Ba2CdGeO5 [Pmm2] / MACE-MPA-0 (machine-learned potential) / volume 18 Å³/atom
Y2ScAlO6 [P-6m2], at 6 GPa / WC / calculated band gap 3.1 eV